{"formula": "glassy (TiO2)0.9(WO3)0.1", "xc": "r2SCAN+rVV10", "remark": "a learned potential made the glass", "density (d) [g cm⁻³]": 4.302, "Young's modulus E [GPa]": 111, "mean cation coordination number": 5.62, "mean bond length ⟨d⟩ [Å]": 1.929, "ΔE_f [eV per atom]": -3.15}
{"formula": "glassy (SiO2)0.592(La2O3)0.124(TiO2)0.225(Al2O3)0.059", "xc": "r2SCAN with HSE06's shift", "remark": "a learned potential made the glass", "computed optical gap E_opt from Tauc extrapolation [eV]": 4.59, "refractive index n at λ = 633 nm": 1.790}
{"formula": "glassy (SiO2)0.71(P2O5)0.194(K2O)0.097", "xc": "r2SCAN+rVV10", "remark": "a learned potential made the glass", "density (d) [g cm⁻³]": 2.275, "Young's modulus E [GPa]": 44.1, "mean cation coordination number": 4.39, "mean bond length ⟨d⟩ [Å]": 1.859, "ΔE_f [eV per atom]": -2.70}
{"formula": "amorphous Al45Si30Y25 oxynitride with 12% N", "xc": "r2SCAN+rVV10", "remark": "a learned potential made the glass", "density (d) [g cm⁻³]": 3.576, "Young's modulus E [GPa]": 125, "mean cation coordination number": 4.83, "mean bond length ⟨d⟩ [Å]": 1.952, "ΔE_f [eV per atom]": -3.06}
{"formula": "glassy C67B28Si5 (mass density 2.778 g cm⁻³)", "xc": "r2SCAN+rVV10", "remark": "a learned potential made the glass", "Young's modulus E [GPa]": 405, "mean coordination number ⟨r⟩": 3.77, "mean bond length ⟨d⟩ [Å]": 1.604, "ΔE_f [eV per atom]": 0.472, "pressure (−Tr(σ)/3) [GPa]": 8.1}
{"formula": "amorphous Ge36Se34Te30", "xc": "r2SCAN with HSE06's shift", "remark": "a learned potential made the glass", "refractive index n at λ = 1550 nm": 3.376}
{"formula": "glassy (SiO2)0.675(K2O)0.199(B2O3)0.126", "xc": "r2SCAN+rVV10", "remark": "a learned potential made the glass", "density (d) [g cm⁻³]": 2.202, "mean bond length ⟨d⟩ [Å]": 2.139, "ΔE_f [eV per atom]": -2.74}
{"formula": "glassy In2O3–ZnO–SnO2 (57.5 mol% In2O3, 33.1 mol% ZnO, 9.4 mol% SnO2)", "xc": "r2SCAN with HSE06's shift", "remark": "a learned potential made the glass", "refractive index n at λ = 633 nm": 2.154}
{"formula": "glassy Ge18As27Te45.6S9.3 (at.%)", "xc": "r2SCAN+D3", "remark": "a learned potential made the glass", "computed E_g (without band tails) [eV]": 1.07}
{"formula": "glassy Ga24Ge5Te42Se29 (at.%)", "xc": "r2SCAN+rVV10", "remark": "a learned potential made the glass", "density (d) [g cm⁻³]": 5.146, "Young's modulus E [GPa]": 23.9, "mean coordination number ⟨r⟩": 2.86, "mean bond length ⟨d⟩ [Å]": 2.578, "ΔE_f [eV per atom]": -0.275}
{"formula": "glassy ZnO–In2O3 (76.5 mol% ZnO, 23.5 mol% In2O3)", "xc": "r2SCAN+rVV10", "remark": "a learned potential made the glass", "density (d) [g cm⁻³]": 6.134, "Young's modulus E [GPa]": 97.2, "mean cation coordination number": 4.62, "mean bond length ⟨d⟩ [Å]": 2.059, "ΔE_f [eV per atom]": -1.63}
{"formula": "amorphous Hf56Lu44 oxide", "xc": "r2SCAN+rVV10", "remark": "a learned potential made the glass", "density (d) [g cm⁻³]": 9.491, "Young's modulus E [GPa]": 152, "mean cation coordination number": 6.27, "mean bond length ⟨d⟩ [Å]": 2.165, "ΔE_f [eV per atom]": -3.77}